Calculated properties

formula & symmetry & functional & nanoparticle formation energy ΔE$_{f}$ at a size of 5 nm, using slab models relaxed only with a machine-learned interatomic potential [eV atom⁻¹] \\
\hline
TiSn4O10 & P-1 & r²SCAN, with faces that a learned potential relaxed and DFT didn't & -1.990 \\